Simulation summary

Within HSE06 ΔSCF on r2SCAN+rVV10 geometries, an O atom (in C6H17HfN2O2; bonded to O and Hf) of the adsorbed product of the step O-Hf(NEtMe)3* + H2O2 → O-Hf(NEtMe)2(OOH)* + HNEtMe (earlier: Hf(NEtMe)4 binds at O-H and loses NEtMe as HNEtMe) on α-cristobalite SiO2(101) slab with single (Q3) silanols at a coverage of 4.9 nm⁻² (coverage 0.61 per nm²) (remark: its lab check passed, but had no case like this; the product may have lower forms; less sure, as electrons probably drifted into a level that the hole pulls down) is found to have a BE(O 1s) relative to E_vac of the surface prior to adsorption (single-line experimental calibration) of 537.83 eV and a ΔBE(O 1s) vs. the substrate peak of -0.12 eV. Within r2SCAN ΔSCF on r2SCAN+rVV10 geometries, an O atom (bonded to C and Al, and to Hf of the surface) of intact adsorbed AlMe2(OiPr) on OH-terminated m-HfO2(-111) (terminal OH: 2.3 nm⁻², bridging OH: 2.3 nm⁻²) (coverage 0.76 per nm²) (remark: its lab check passed, but had no case like this) is found to have a BE(O 1s) relative to E_vac of the surface prior to adsorption (single-line experimental calibration) of 536.35 eV, a ΔBE(O 1s) vs. the substrate peak of 1.15 eV, an initial-state contribution to the substrate-referenced oxygen 1s binding-energy shift of 0.38 eV and a final-state contribution to the O 1s core-level shift relative to the substrate peak of 0.77 eV.